Simulation summary

Crystal & System & Method & Result \\
\hline
the first transition state in the aqueous cleavage of the In-P bond of InCl2(H2O)-PH2 (a cluster model of InP) by HCl & 3 further explicit waters, etchant at 1 mol/L, its parts already together, a path on which the metal first binds the new group; at this point: In-Cl forms & B3LYP-D4/C-PCM & d(In–P) for the bond to the leaving group 2.502 Å; magnitude of the imaginary vibrational frequency 55 cm-1; bond-forming In–Cl distance 3.155 Å; attack angle relative to the bond to the leaving group 82 ° \\
first intermediate in the aqueous oxidation of the In-P bond of In(OH)2(H2O)-PH2 (a cluster model of InP) by HO2⁻ & 3 further explicit waters, etchant at 1 mol/L, multistep oxidation; at this point: with the bond whole and no new group other than water on the metal after the oxidant has split & B3LYP-D4/C-PCM & d(In–P) for the bond to the leaving group 2.560 Å \\